DFT results

chlorinated α-Al₂O₃(0001), with 5.1 terminal Cl and 5.1 bridging OH per nm², Al atom (in C4H10AlO; bonded to O and C, and to 3 O of the surface) of the adsorbed product of the step O-H* + AlMe2(OiPr) → O-AlMe(OiPr)* + CH4, θ = 0.73 nm⁻² / PBEsol ΔSCF on r²SCAN+rVV10 geometries (remark: not checked against measurements; the product may have lower forms) / shift in aluminum 2p3/2 binding energy from that of aluminum bonded to O and 2 C in dimethylaluminium isopropoxide vapour: 1.53 eV
AlN(0001), with three F for every four top Al atoms, surface Al atom (bonded to 3 N and F; 1.8 Å below the adsorbate-free surface's top heavy atom) beside intact adsorbed BCl3, coverage 1.00 per nm² / HSE06 ΔSCF on r²SCAN+rVV10 geometries (remark: its lab check passed, but had no case like this; the slab has an unscreened polarization field; the slab's own field lowers the top's lines by roughly 0.55 eV against the substrate's; a bond of the surface opens) / XPS chemical shift of Al 2p3/2 from the substrate component: 0.95 eV